DFT results

## CsDyMo2O8 (space group P2/c, #13), temp. 300 K
r²SCAN results
median speed of heat-carrying phonons along the lowest-κ direction: 0.94 km/s
τ$_{median}$ of heat carriers along the axis of smallest κ: 4.4 ps

## CrTi$_2$S$_6$ (space group C2/m, #12), at 300 kelvin
r²SCAN+rVV10 results
median speed of heat-carrying phonons along the lowest-κ direction: 1.9 km/s
τ$_{median}$ of heat carriers along the axis of smallest κ: 21 ps